DFT results

rev-vdW-DF2 run on GeSe (Amm2) finished: density of states within about 0.4 eV of the Fermi level = 0.117 states/eV per atom
optB86b-vdW run on V3Co (Pm-3n), Ge substituting for Co, 1 in 8 finished: density of states within about 0.4 eV of the Fermi level = 1.098 states/eV per atom
LDA run on Ba2Zn3In2 (C2/m), neutral native Zn interstitial (Zn_i), 28-atom cell finished: density of states within about 0.4 eV of the Fermi level = 0.621 states/eV per atom
LDA run on FeNi2W (P4/mmm) finished: density of states within about 0.4 eV of the Fermi level = 0.764 states/eV per atom